Simulation summary

- amorphous 5:1:6 indium-gallium-zinc oxide, O atom (bonded to 1 In, 1 Ga and 2 Zn at 1.84 to 2.11 Å), non-defective cell, melt-quench realization 5: HSE06 on r2SCAN geometries (remark: such values missed their lab check; a learned potential made the glass) ¹⁷O NMR quadrupolar coupling parameter C_Q 2.63 MHz
- boundary diffusion of the substitutional-S/Ru-site-vacancy pair along the Σ3 (111) symmetric tilt boundary with [1-10] tilt axis in CsCl-type RuAl: DFT (PBEsol) (remark: not checked against measurements) migration energy barrier in the [1-10] direction 2.30 eV, migration energy barrier in the [11-2] direction 2.30 eV
- c-boron arsenide, Ti-for-B substitution, lowest-energy structure taken separately for each charge: DFT (r2SCAN) (remark: not checked against measurements) P$_{min}$ (q = 0), lowest principal value of the elastic dipole tensor P$_{ij}$ (P > 0 for expansion) 17.0 eV, second-largest principal component of the elastic dipole tensor for charge state 0 (positive if the defect expands the lattice) 17.0 eV, highest principal component of the elastic dipole tensor, P$_{max}$ (charge state 0, positive for expansion of the host) 21.0 eV
- hydrolytic Si–N scission mediated by aqueous NH$_3$ in a Si(NHSiH$_3$)(NH$_2$)$_2$-NH$_2$ cluster representing silicon nitride, 3 additional explicit H₂O, etchant at 1 mol L⁻¹, associative reaction path: PBE0-D3(BJ)/SMD//B3LYP-D4 (remark: this method missed its lab check) ΔG(TS3, Si–N cleavage) vs. separated reactants at 25 °C 1.2 kJ/mol, Gibbs free energy of the product complex relative to the separated reactants at 25 °C -42.1 kJ/mol